formula & system & theory & remark & slab VBM vs. vacuum [eV] & CBM of the slab vs. vacuum [eV] \\
\hline
initially bare m-ZrO₂(1̄11) after adsorption of 10.5 HF/nm² & 1.33 nm² surface cell & r²SCAN+rVV10 & a rebuilt layer, which a real surface needn't reach & -7.04 & -2.98 \\